## BaCuAgVS4 (C2)
DFT (r2SCAN) results
average distance between Ag and its 5 nearest neighbours: 2.777 Å
average distance between Cu and its 5 nearest neighbours: 2.533 Å